DFT results

cubic NbRh₆Sc in Fm3̄m, No. 225 by DFT (r2SCAN) => color coordinate L* 85, colour parameter a* 0.00, colour coordinate b* 4, C* 4
Mn3Fe3Ge2 in P-6m2 by DFT (r2SCAN) => color coordinate L* 78, colour parameter a* 0.00, colour coordinate b* 5, C* 5
tetragonal CuGeMn₂S₄ in I4̄2m, No. 121 by DFT (r2SCAN) => color coordinate L* 55, colour parameter a* 6, colour coordinate b* -5, C* 8
rhombohedral Al₈La₃Zr in R3m, No. 160 by DFT (r2SCAN) => color coordinate L* 82, colour parameter a* -1, colour coordinate b* 0.00, C* 1